First-principles data

At the r²SCAN shifted to the HSE06 gap level, BiRuO4 [C2/c] shows a refractive index at long wavelengths of 3.30, an electronic permittivity of 10.9, a refractive index at 589 nm of 4.30, a birefringence at long wavelengths of 0.540, a birefringence at 589 nm of 1.393 and an onset of direct absorption at 1 per μm of 1.56 eV.
At the r²SCAN+rVV10 shifted to the HSE06 gap level, C12H12F4O8Zn [P-1] shows a refractive index at long wavelengths of 1.64, an electronic permittivity of 2.68, a refractive index at 589 nm of 1.67, a birefringence at long wavelengths of 0.210, a birefringence at 589 nm of 0.238 and a Abbe number of 28.